{"compound": "Ba2Pt6AlP (barium platinum aluminum phosphide)", "space_group": "R-3m", "system": "neutral Ba interstitial, 30-atom supercell, referenced to the pure elements", "method": "PBEsol", "defect formation energy [eV]": 2.28}
{"compound": "Rh-Pd-Cu compound RhPd2Cu9", "space_group": "P4/mmm", "system": "neutral vacancy on the Cu sublattice (site 3 of 4), 48-atom supercell, referenced to the pure elements", "method": "r2SCAN", "defect formation energy [eV]": 1.19}
{"compound": "Sn4Ge9Si3", "space_group": "P1", "system": "neutral vacancy on the Ge sublattice (site 3 of 9), 32-atom supercell, referenced to the pure elements", "method": "PBEsol+SOC", "remark": "doubtful: it includes the strain energy of another functional's geometry", "defect formation energy [eV]": 1.35}
{"compound": "Sr-Mg-Pd-Ga compound SrMgPd2Ga", "space_group": "I-4m2", "system": "neutral vacancy on the Pd sublattice, 25-atom supercell, referenced to the pure elements", "method": "OFR2", "remark": "doubtful: it includes the strain energy of another functional's geometry", "defect formation energy [eV]": 1.48}
{"compound": "NbMo2RuN4 (niobium molybdenum ruthenium nitride)", "space_group": "P3m1", "system": "neutral vacancy on the Ru sublattice, 32-atom supercell, referenced to the pure elements", "method": "PBEsol", "defect formation energy [eV]": -2.11}
{"compound": "Ga5AlAs3Sb3", "space_group": "P3m1", "system": "neutral Al-on-Sb antisite (next to 1 Al and 3 Ga), 48-atom supercell, referenced to the pure elements", "method": "r2SCAN+SOC", "remark": "doubtful: it includes the strain energy of another functional's geometry", "defect formation energy [eV]": 1.45}
{"compound": "Ta-Pd-Al compound Ta2PdAl3", "space_group": "P63/mmc", "system": "neutral Al-on-Pd antisite, 36-atom supercell, referenced to the pure elements", "method": "HSE06", "remark": "doubtful: it includes the strain energy of another functional's geometry", "defect formation energy [eV]": 1.40}
{"compound": "Rh-Co-Ni-Al compound RhCo2Ni3Al6", "space_group": "Amm2", "system": "neutral Rh-on-Co antisite (site 1 of 2), 24-atom supercell, referenced to the pure elements", "method": "BEEF-vdW", "remark": "doubtful: it includes the strain energy of another functional's geometry", "defect formation energy [eV]": -0.71}
{"compound": "Ga5AlN6 (gallium aluminum nitride)", "space_group": "Pmm2", "system": "neutral F interstitial, 48-atom supercell, referenced to the pure elements", "method": "optB88-vdW", "remark": "doubtful: it includes the strain energy of another functional's geometry", "defect formation energy [eV]": 1.05}
{"compound": "Ba-Rh-Ag compound Ba8Rh3Ag", "space_group": "R-3m", "system": "neutral Ba interstitial, 24-atom supercell, referenced to the pure elements", "method": "SevenNet-l3i5 (machine-learned potential)", "remark": "doubtful: it relaxed to a cell whose proportions differ from the given one's by over 8%", "defect formation energy [eV]": 0.69}
{"compound": "Ir-Cu-Al compound Ir2Cu3Al3", "space_group": "P3m1", "system": "neutral vacancy on the Al sublattice (6-fold site), 32-atom supercell, referenced to the pure elements", "method": "PET-OMAD-S (machine-learned potential)", "defect formation energy [eV]": 1.79}
{"compound": "La3Sb2S", "space_group": "P-3m1", "system": "neutral vacancy on the S sublattice, 24-atom supercell, referenced to the pure elements", "method": "r2SCAN", "defect formation energy [eV]": 5.31}
{"compound": "SnSiGe2", "space_group": "Pmc21", "system": "neutral Si-on-Sn antisite (site 2 of 2), 32-atom supercell, referenced to the pure elements", "method": "HSE06", "remark": "doubtful: it includes the strain energy of another functional's geometry", "defect formation energy [eV]": -0.17}
{"compound": "Al2PAs", "space_group": "R-3m", "system": "neutral vacancy on the As sublattice, 32-atom supercell, referenced to the pure elements", "method": "LDA", "defect formation energy [eV]": 1.13}
{"compound": "Y2TaNbSi2 (yttrium tantalum niobium silicide)", "space_group": "P-4m2", "system": "neutral vacancy on the Y sublattice, 24-atom supercell, referenced to the pure elements", "method": "HSE06", "remark": "doubtful: it includes the strain energy of another functional's geometry", "defect formation energy [eV]": 3.45}
{"compound": "ScHf2NiCu2Al3", "space_group": "Amm2", "system": "neutral vacancy on the Cu sublattice, 36-atom supercell, referenced to the pure elements", "method": "r2SCAN", "defect formation energy [eV]": 1.80}